DFT results

crystal, space group, system, method, result
tetragonal ScAl2N3, #119, -0.75% uniaxial strain along [100], DFT (r2SCAN), strain energy E_s 0.587 meV atom⁻¹; uniaxial stress (tension positive) -1.959 GPa
Zn2SiO4 phase III, -, +1% biaxial strain in the (010) plane, DFT-PBEsol, "strain energy E_s 0.966 meV atom⁻¹; average in-plane normal stress (+ tensile, − compressive) 1.242 GPa"
trigonal Mg2Al2Te4Se, #164, "+1% uniaxial strain along [1-100], other dimensions held", vdW-DF2, strain energy E_s 0.527 meV atom⁻¹; uniaxial stress (tension positive) 0.589 GPa
marcasite FeS2, #58, +1.5% biaxial strain in the (001) plane, WC, "strain energy E_s 6.303 meV atom⁻¹; average in-plane normal stress (+ tensile, − compressive) 5.248 GPa"
ZnSe, -, +3.38% shear strain between [110] and [001], vdW-DF-C09, strain energy E_s 2.776 meV atom⁻¹; σ_shear 1.119 GPa
half-Heusler TiPtGe, F-43m, +0.8% biaxial strain in the (001) plane, PET-OMat-S (machine-learned potential), "strain energy E_s 1.156 meV atom⁻¹; average in-plane normal stress (+ tensile, − compressive) 1.306 GPa"
rhombohedral CdZnSe2, #160, +1% biaxial strain in the (0001) plane, SevenNet-l3i5 (machine-learned potential), "strain energy E_s 1.392 meV atom⁻¹; average in-plane normal stress (+ tensile, − compressive) 0.830 GPa"
cubic NaYRuH6, #216, "-2.4% biaxial strain in the (111) plane, other dimensions held", vdW-DF-cx, "strain energy E_s 6.163 meV atom⁻¹; average in-plane normal stress (+ tensile, − compressive) -4.700 GPa"
wurtz-kesterite Cu2ZnSiS4, -, -0.75% biaxial strain in the (001) plane, DFT (r2SCAN), "strain energy E_s 1.012 meV atom⁻¹; average in-plane normal stress (+ tensile, − compressive) -1.212 GPa"
rock-salt SnSe, Fm-3m, +1.2% uniaxial strain along [110], BEEF-vdW, strain energy E_s 0.688 meV atom⁻¹; uniaxial stress (tension positive) 0.652 GPa
chalcopyrite AgAlTe2, -, +0.8% biaxial strain in the (110) plane, MACE-MPA-0+D3(BJ) (machine-learned potential), "strain energy E_s 0.815 meV atom⁻¹; average in-plane normal stress (+ tensile, − compressive) 0.541 GPa"
C16 Zr2Ni, I4/mcm, "+2.25% uniaxial strain along [110], other dimensions held", EAM (force field), strain energy E_s 5.135 meV atom⁻¹; uniaxial stress (tension positive) 3.973 GPa
tetragonal Al2CO, #115, +1.5% biaxial strain in the (001) plane, DFT-PBEsol, "strain energy E_s 3.229 meV atom⁻¹; average in-plane normal stress (+ tensile, − compressive) 3.135 GPa"
rhombohedral Sn2Ge3SiN8, #160, -1.5% uniaxial strain along [0001], DFT (r2SCAN), strain energy E_s 3.311 meV atom⁻¹; uniaxial stress (tension positive) -6.630 GPa
half-Heusler LiZnAs, F-43m, -2% uniaxial strain along [110], DFT-PBEsol, strain energy E_s 2.704 meV atom⁻¹; uniaxial stress (tension positive) -2.288 GPa
monoclinic Si2SnGe, #9, -2% uniaxial strain along [001], GFN1-xTB (tight binding), strain energy E_s 2.893 meV atom⁻¹; uniaxial stress (tension positive) -1.871 GPa
In5P3AsSb, Cm, "+2.25% biaxial strain in the (001) plane, other dimensions held", DFT-PBEsol, "strain energy E_s 11.12 meV atom⁻¹; average in-plane normal stress (+ tensile, − compressive) 2.730 GPa"
monoclinic Cu2CdGeSeTe3, #8, -1.5% biaxial strain in the (001) plane, MACE-MPA-0 (machine-learned potential), "strain energy E_s 2.034 meV atom⁻¹; average in-plane normal stress (+ tensile, − compressive) -0.765 GPa"
α-BaHfP2O8, -, +0.75% uniaxial strain along [001], DFT (r2SCAN), strain energy E_s 0.242 meV atom⁻¹; uniaxial stress (tension positive) 0.701 GPa
trigonal GaAlSeS, #156, -3% biaxial strain in the (0001) plane, rev-vdW-DF2, "strain energy E_s 16.99 meV atom⁻¹; average in-plane normal stress (+ tensile, − compressive) -3.952 GPa"
chalcopyrite LiInTe2, I-42d, "+2.4% biaxial strain in the (110) plane, other dimensions held", r2SCAN+D3(BJ), "strain energy E_s 7.391 meV atom⁻¹; average in-plane normal stress (+ tensile, − compressive) 1.443 GPa"
trigonal SrCa2F6, #162, -0.8% biaxial strain in the (0001) plane, WC, "strain energy E_s 0.465 meV atom⁻¹; average in-plane normal stress (+ tensile, − compressive) -0.565 GPa"
cubic perovskite BaMoO3, -, "-3% uniaxial strain along [111], other dimensions held", PET-OMAD-S (machine-learned potential), strain energy E_s 11.15 meV atom⁻¹; uniaxial stress (tension positive) -9.414 GPa
orthorhombic InVO4, #63, +2.25% shear strain between [010] and [001], DFT-PBEsol, strain energy E_s 0.952 meV atom⁻¹; σ_shear 1.000 GPa
Y3Au2In, P4/mmm, -2% biaxial strain in the (100) plane, PET-OMat-S (machine-learned potential), "strain energy E_s 5.947 meV atom⁻¹; average in-plane normal stress (+ tensile, − compressive) -1.952 GPa"
monoclinic ZrSe3, #11, "+3% biaxial strain in the (001) plane, other dimensions held", rVV10, "strain energy E_s 15.99 meV atom⁻¹; average in-plane normal stress (+ tensile, − compressive) 3.205 GPa"
orthorhombic Sc2InGaN4, #65, +1.2% biaxial strain in the (100) plane, PET-MAD-S 1.6+D3(BJ) (machine-learned potential), "strain energy E_s 4.609 meV atom⁻¹; average in-plane normal stress (+ tensile, − compressive) 5.417 GPa"
trigonal BaTa2O6, #162, -1.5% biaxial strain in the (11-20) plane, SevenNet-l3i5 (machine-learned potential), "strain energy E_s 3.108 meV atom⁻¹; average in-plane normal stress (+ tensile, − compressive) -2.066 GPa"
Cd3ZnSe3Te, Cm, -1.5% uniaxial strain along [100], MACE-MPA-0 (machine-learned potential), strain energy E_s 0.934 meV atom⁻¹; uniaxial stress (tension positive) -0.658 GPa
KSrRhH6, F-43m, "+3% biaxial strain in the (110) plane, other dimensions held", DFT-PBEsol, "strain energy E_s 5.510 meV atom⁻¹; average in-plane normal stress (+ tensile, − compressive) 2.198 GPa"
tetragonal Si3CGe2, #119, -1.2% uniaxial strain along [110], hybrid DFT (HSE06), strain energy E_s 1.170 meV atom⁻¹; uniaxial stress (tension positive) -1.814 GPa
monoclinic PtSBr2, #11, +2% biaxial strain in the (100) plane, r2SCAN+rVV10, "strain energy E_s 3.852 meV atom⁻¹; average in-plane normal stress (+ tensile, − compressive) 1.227 GPa"